{"compound": "amorphous ternary oxide containing gallium and zinc in a mole ratio of 1 to 5", "system": "78 O atoms, no defects, quench #4", "method": "r2SCAN", "remark": "not checked against measurements; a learned potential made the glass", "mean O 1s core-level binding-energy shift in the initial-state approximation for the 8 sites coordinated by 2 Ga and 1 Zn, referenced to the mean of all O sites [eV]": 0.07, "mean O 1s core-level binding-energy shift in the initial-state approximation for the 15 sites coordinated by 1 Ga and 2 Zn, referenced to the mean of all O sites [eV]": -0.23, "mean O 1s core-level binding-energy shift in the initial-state approximation for the 13 sites coordinated by 1 Ga and 3 Zn, referenced to the mean of all O sites [eV]": 0.25, "mean O 1s core-level binding-energy shift in the initial-state approximation for the 38 sites bonded to 4 Zn, with respect to the mean of all O sites [eV]": -0.01}
{"compound": "amorphous ternary oxide containing indium and zinc in a mole ratio of 5 to 1", "system": "11 O atoms (those within 4 Å of the defect) at an O vacancy (charge +2; the missing O was bonded to 3 In; nearest metals In at 1.9 Å, In at 2.1 Å, In at 3.0 Å, In at 3.6 Å and In at 3.7 Å)", "method": "r2SCAN", "remark": "not checked against measurements; a learned potential made the glass; includes a lasting rearrangement of the glass; without the cell's charged background, about 0.2 eV higher per unit of positive charge", "average initial-state O 1s core-level binding energy shift relative to the same atoms in the defect-free structure [eV]": -0.04}
{"compound": "amorphous ternary oxide containing indium and zinc in a mole ratio of 1 to 1", "system": "12 O atoms (those within 4 Å of the defect) at interstitial H (charge -1; as H on metal; nearest metals Zn at 1.6 Å, In at 2.0 Å, Zn at 2.4 Å, Zn at 2.7 Å and Zn at 3.1 Å)", "method": "r2SCAN", "remark": "not checked against measurements; a learned potential made the glass; usually not the lowest form at this charge; includes a lasting rearrangement of the glass; without the cell's charged background, about 0.2 eV higher per unit of positive charge", "average initial-state O 1s core-level binding energy shift relative to the same atoms in the defect-free structure [eV]": -0.16}
{"compound": "amorphous ternary oxide containing gallium and zinc in a mole ratio of 1 to 2", "system": "11 O atoms (those within 4 Å of the defect) at an O vacancy (charge 0; the missing O was bonded to 4 Zn; nearest metals Zn at 1.4 Å, Zn at 1.4 Å, Zn at 1.7 Å, Zn at 3.1 Å and Zn at 3.4 Å)", "method": "r2SCAN", "remark": "not checked against measurements; a learned potential made the glass", "average initial-state O 1s core-level binding energy shift relative to the same atoms in the defect-free structure [eV]": -0.25}
{"compound": "amorphous multicomponent oxide with In, Ga and Zn cations in a mole ratio of 2:1:1", "system": "11 O atoms (those within 4 Å of the defect) at interstitial H (charge -1; as H on metal; nearest metals Ga at 1.6 Å, In at 2.6 Å, Ga at 2.7 Å, Zn at 2.7 Å and Ga at 2.8 Å)", "method": "r2SCAN", "remark": "not checked against measurements; a learned potential made the glass; usually not the lowest form at this charge; without the cell's charged background, about 0.2 eV higher per unit of positive charge", "average initial-state O 1s core-level binding energy shift relative to the same atoms in the defect-free structure [eV]": -0.17}
{"compound": "amorphous multicomponent oxide with In, Ga and Zn cations in a mole ratio of 1:2:1", "system": "11 O atoms (those within 4 Å of the defect) at an O vacancy holding one H (charge +1; as H on metal; the missing O was bonded to 1 In and 2 Ga; nearest metals Ga at 1.8 Å, In at 2.3 Å, Zn at 2.8 Å, Zn at 2.8 Å and Zn at 3.1 Å)", "method": "r2SCAN", "remark": "not checked against measurements; a learned potential made the glass; without the cell's charged background, about 0.2 eV higher per unit of positive charge", "average initial-state O 1s core-level binding energy shift relative to the same atoms in the defect-free structure [eV]": -0.01}
{"compound": "amorphous ternary oxide containing indium and gallium in a mole ratio of 1 to 2", "system": "13 O atoms (those within 4 Å of the defect) at an O vacancy (charge +2; the missing O was bonded to 1 In and 2 Ga; nearest metals Ga at 2.0 Å, Ga at 2.3 Å, In at 2.5 Å, Ga at 2.9 Å and Ga at 3.1 Å)", "method": "r2SCAN", "remark": "not checked against measurements; a learned potential made the glass; without the cell's charged background, about 0.2 eV higher per unit of positive charge", "average initial-state O 1s core-level binding energy shift relative to the same atoms in the defect-free structure [eV]": 0.33}
{"compound": "amorphous multicomponent oxide with In, Ga and Zn cations in a mole ratio of 5:1:6", "system": "17 O atoms (those within 4 Å of the defect) at an O vacancy with one H 2.7 Å away (charge -1; as H on metal; the missing O was bonded to 2 In and 2 Zn; the metals nearest to the vacant site are In at 1.7 Å, Zn at 1.9 Å, In at 2.0 Å, Zn at 2.7 Å and Ga at 3.6 Å)", "method": "r2SCAN", "remark": "not checked against measurements; a learned potential made the glass; it may ionize in a larger cell; metals trap two of the electrons, and in HSE06 such forms are almost never as stable as charge +1; without the cell's charged background, about 0.2 eV higher per unit of positive charge", "average initial-state O 1s core-level binding energy shift relative to the same atoms in the defect-free structure [eV]": -0.08}
{"compound": "amorphous In-Ga oxide (In:Ga = 1:1)", "system": "11 O atoms (those within 4 Å of the defect) at an O vacancy (charge 0; the missing O was bonded to 3 In and 1 Ga; nearest metals Ga at 1.6 Å, In at 2.1 Å, In at 2.3 Å, In at 2.6 Å and In at 3.2 Å)", "method": "r2SCAN", "remark": "not checked against measurements; a learned potential made the glass", "average initial-state O 1s core-level binding energy shift relative to the same atoms in the defect-free structure [eV]": 0.04}
{"compound": "amorphous multicomponent oxide with In, Ga and Zn cations in a mole ratio of 2:1:2", "system": "9 O atoms (those within 4 Å of the defect) at an O vacancy (charge 0; the missing O was bonded to 1 In and 3 Zn; nearest metals Zn at 1.5 Å, In at 1.9 Å, Zn at 2.3 Å, Zn at 2.5 Å and Zn at 3.7 Å)", "method": "r2SCAN", "remark": "not checked against measurements; a learned potential made the glass", "average initial-state O 1s core-level binding energy shift relative to the same atoms in the defect-free structure [eV]": -0.09}
{"compound": "amorphous ternary oxide containing gallium and zinc in a mole ratio of 1 to 1", "system": "11 O atoms (those within 4 Å of the defect) at an O vacancy (charge 0; the missing O was bonded to 2 Ga and 2 Zn; nearest metals Ga at 1.2 Å, Ga at 1.6 Å, Zn at 2.4 Å, Zn at 2.4 Å and Zn at 3.4 Å)", "method": "r2SCAN", "remark": "not checked against measurements; a learned potential made the glass", "average initial-state O 1s core-level binding energy shift relative to the same atoms in the defect-free structure [eV]": 0.03}
{"compound": "amorphous In-Ga-Zn oxide (In:Ga:Zn = 2:3:1)", "system": "10 O atoms (those within 4 Å of the defect) at an O vacancy holding one H (charge -1; as H on metal; the missing O was bonded to 2 In and 1 Ga; nearest metals In at 1.6 Å, Ga at 2.4 Å, In at 2.4 Å, Ga at 2.8 Å and Zn at 3.1 Å)", "method": "r2SCAN", "remark": "not checked against measurements; a learned potential made the glass; metals trap two of the electrons, and in HSE06 such forms are almost never as stable as charge +1; without the cell's charged background, about 0.2 eV higher per unit of positive charge", "average initial-state O 1s core-level binding energy shift relative to the same atoms in the defect-free structure [eV]": -0.12}
{"compound": "amorphous multicomponent oxide with In, Ga and Zn cations in a mole ratio of 2:1:3", "system": "12 non-hydroxyl O atoms (those within 4 Å of the defect) at interstitial H (charge +1; as a hydroxyl; nearest metals In at 2.6 Å, Ga at 2.6 Å, In at 2.7 Å, In at 3.1 Å and In at 3.2 Å)", "method": "r2SCAN", "remark": "not checked against measurements; a learned potential made the glass; includes a lasting rearrangement of the glass; without the cell's charged background, about 0.2 eV higher per unit of positive charge", "average initial-state O 1s core-level binding energy shift relative to the same atoms in the defect-free structure [eV]": -0.04}
{"compound": "amorphous multicomponent oxide with In, Ga and Zn cations in a mole ratio of 3:2:1", "system": "14 O atoms (those within 4 Å of the defect) at an O vacancy (charge +2; the missing O was bonded to 1 In, 1 Ga and 1 Zn; nearest metals In at 2.2 Å, Ga at 2.5 Å, Zn at 2.7 Å, Zn at 2.7 Å and In at 3.5 Å)", "method": "r2SCAN", "remark": "not checked against measurements; a learned potential made the glass; without the cell's charged background, about 0.2 eV higher per unit of positive charge", "average initial-state O 1s core-level binding energy shift relative to the same atoms in the defect-free structure [eV]": 0.15}
{"compound": "amorphous ternary oxide containing indium and gallium in a mole ratio of 2 to 1", "system": "11 O atoms (those within 4 Å of the defect) at an O vacancy holding one H (charge +1; as H on metal; the missing O was bonded to 2 In and 1 Ga; nearest metals Ga at 2.0 Å, In at 2.1 Å, In at 2.2 Å, In at 3.4 Å and In at 3.6 Å)", "method": "r2SCAN", "remark": "not checked against measurements; a learned potential made the glass; includes a lasting rearrangement of the glass; without the cell's charged background, about 0.2 eV higher per unit of positive charge", "average initial-state O 1s core-level binding energy shift relative to the same atoms in the defect-free structure [eV]": 0.07}
{"compound": "amorphous multicomponent oxide with In, Ga and Zn cations in a mole ratio of 1:4:1", "system": "14 non-hydroxyl O atoms (those within 4 Å of the defect) at interstitial H (charge -1; as a hydroxyl; nearest metals Ga at 2.4 Å, Ga at 2.5 Å, Ga at 2.6 Å, Ga at 3.0 Å and In at 3.1 Å)", "method": "r2SCAN", "remark": "not checked against measurements; a learned potential made the glass; metals trap two of the electrons, and in HSE06 such forms are almost never as stable as charge +1; without the cell's charged background, about 0.2 eV higher per unit of positive charge", "average initial-state O 1s core-level binding energy shift relative to the same atoms in the defect-free structure [eV]": 0.01}
{"compound": "amorphous multicomponent oxide with In, Ga and Zn cations in a mole ratio of 10:1:1", "system": "14 O atoms (those within 4 Å of the defect) at an O vacancy holding one H (charge +1; as H on metal; the missing O was bonded to 3 In and 1 Zn; nearest metals In at 2.2 Å, In at 2.3 Å, Zn at 2.7 Å, In at 2.7 Å and Zn at 3.6 Å)", "method": "r2SCAN", "remark": "not checked against measurements; a learned potential made the glass; without the cell's charged background, about 0.2 eV higher per unit of positive charge", "average initial-state O 1s core-level binding energy shift relative to the same atoms in the defect-free structure [eV]": 0.09}
{"compound": "amorphous multicomponent oxide with In, Ga and Zn cations in a mole ratio of 1:3:6", "system": "11 non-hydroxyl O atoms (those within 4 Å of the defect) at interstitial H (charge +1; as a hydroxyl; nearest metals Ga at 2.2 Å, Zn at 2.3 Å, Zn at 2.3 Å, Zn at 2.7 Å and Zn at 2.8 Å)", "method": "r2SCAN", "remark": "not checked against measurements; a learned potential made the glass; includes a lasting rearrangement of the glass; without the cell's charged background, about 0.2 eV higher per unit of positive charge", "average initial-state O 1s core-level binding energy shift relative to the same atoms in the defect-free structure [eV]": 0.16}
{"compound": "amorphous Ga2O3", "system": "12 O atoms (those within 4 Å of the defect) at an O vacancy (charge +2; the missing O was bonded to 3 Ga; nearest metals Ga at 1.8 Å, Ga at 2.5 Å, Ga at 2.5 Å, Ga at 2.5 Å and Ga at 3.1 Å)", "method": "r2SCAN", "remark": "not checked against measurements; a learned potential made the glass; includes a lasting rearrangement of the glass; without the cell's charged background, about 0.2 eV higher per unit of positive charge", "average initial-state O 1s core-level binding energy shift relative to the same atoms in the defect-free structure [eV]": 0.38}
{"compound": "amorphous In-Ga-Zn oxide (In:Ga:Zn = 3:1:2)", "system": "18 O atoms (those within 4 Å of the defect) at an O vacancy with one H 3.3 Å away (charge -1; as H on metal; the missing O was bonded to 3 In and 1 Zn; the metals nearest to the vacant site are In at 1.7 Å, In at 2.1 Å, In at 2.5 Å, In at 2.7 Å and Zn at 3.7 Å)", "method": "r2SCAN", "remark": "not checked against measurements; a learned potential made the glass; it may ionize in a larger cell; metals trap two of the electrons, and in HSE06 such forms are almost never as stable as charge +1; without the cell's charged background, about 0.2 eV higher per unit of positive charge", "average initial-state O 1s core-level binding energy shift relative to the same atoms in the defect-free structure [eV]": 0.02}
{"compound": "amorphous ternary oxide containing indium and zinc in a mole ratio of 1 to 2", "system": "10 O atoms (those within 4 Å of the defect) at interstitial H (charge -1; as H on metal; nearest metals In at 1.9 Å, Zn at 2.0 Å, In at 2.2 Å, In at 3.2 Å and In at 3.2 Å)", "method": "r2SCAN", "remark": "not checked against measurements; a learned potential made the glass; usually not the lowest form at this charge; without the cell's charged background, about 0.2 eV higher per unit of positive charge", "average initial-state O 1s core-level binding energy shift relative to the same atoms in the defect-free structure [eV]": -0.13}
{"compound": "amorphous multicomponent oxide with In, Ga and Zn cations in a mole ratio of 1:1:2", "system": "10 O atoms (those within 4 Å of the defect) at interstitial H (charge -1; as H on metal; nearest metals Zn at 1.7 Å, In at 2.0 Å, In at 2.8 Å, Zn at 3.1 Å and Ga at 3.4 Å)", "method": "r2SCAN", "remark": "not checked against measurements; a learned potential made the glass; usually not the lowest form at this charge; without the cell's charged background, about 0.2 eV higher per unit of positive charge", "average initial-state O 1s core-level binding energy shift relative to the same atoms in the defect-free structure [eV]": -0.15}
{"compound": "a-InGaZnO₄ (cooling rate 3 K/ps)", "system": "20 O atoms (those within 4 Å of the defect) at an O vacancy with one H 3.6 Å away (charge -1; as H on metal; the missing O was bonded to 2 In and 1 Zn; the metals nearest to the vacant site are Zn at 1.4 Å, Ga at 1.5 Å, In at 2.4 Å, Zn at 2.9 Å and Zn at 3.5 Å)", "method": "r2SCAN", "remark": "not checked against measurements; a learned potential made the glass; metals trap two of the electrons, and in HSE06 such forms are almost never as stable as charge +1; without the cell's charged background, about 0.2 eV higher per unit of positive charge", "average initial-state O 1s core-level binding energy shift relative to the same atoms in the defect-free structure [eV]": -0.04}
{"compound": "amorphous form of In₂O₃", "system": "12 O atoms (those within 4 Å of the defect) at an O vacancy holding one H (charge +1; as H on metal; the missing O was bonded to 4 In; nearest metals In at 1.9 Å, In at 2.2 Å, In at 2.2 Å, In at 2.7 Å and In at 3.4 Å)", "method": "r2SCAN", "remark": "not checked against measurements; a learned potential made the glass; without the cell's charged background, about 0.2 eV higher per unit of positive charge", "average initial-state O 1s core-level binding energy shift relative to the same atoms in the defect-free structure [eV]": 0.09}
{"compound": "amorphous multicomponent oxide with In, Ga and Zn cations in a mole ratio of 5:1:3", "system": "13 O atoms (those within 4 Å of the defect) at an O vacancy holding one H (charge -1; as H on metal; the missing O was bonded to 2 In and 2 Zn; nearest metals Zn at 1.7 Å, Zn at 2.0 Å, In at 2.3 Å, In at 2.4 Å and Ga at 3.5 Å)", "method": "r2SCAN", "remark": "not checked against measurements; a learned potential made the glass; it may ionize in a larger cell; metals trap two of the electrons, and in HSE06 such forms are almost never as stable as charge +1; without the cell's charged background, about 0.2 eV higher per unit of positive charge", "average initial-state O 1s core-level binding energy shift relative to the same atoms in the defect-free structure [eV]": 0.03}
{"compound": "amorphous ternary oxide containing gallium and zinc in a mole ratio of 2 to 1", "system": "13 non-hydroxyl O atoms (those within 4 Å of the defect) at interstitial H (charge +1; as a hydroxyl; nearest metals Ga at 2.5 Å, Zn at 2.6 Å, Ga at 3.2 Å, Zn at 3.3 Å and Ga at 3.3 Å)", "method": "r2SCAN", "remark": "not checked against measurements; a learned potential made the glass; includes a lasting rearrangement of the glass; without the cell's charged background, about 0.2 eV higher per unit of positive charge", "average initial-state O 1s core-level binding energy shift relative to the same atoms in the defect-free structure [eV]": 0.11}
{"compound": "amorphous ternary oxide containing gallium and zinc in a mole ratio of 5 to 1", "system": "14 O atoms (those within 4 Å of the defect) at an O vacancy holding one H (charge +1; as H on metal; the missing O was bonded to 3 Ga; nearest metals Ga at 1.8 Å, Ga at 2.1 Å, Ga at 2.9 Å, Ga at 3.1 Å and Ga at 3.7 Å)", "method": "r2SCAN", "remark": "not checked against measurements; a learned potential made the glass; includes a lasting rearrangement of the glass; without the cell's charged background, about 0.2 eV higher per unit of positive charge", "average initial-state O 1s core-level binding energy shift relative to the same atoms in the defect-free structure [eV]": 0.01}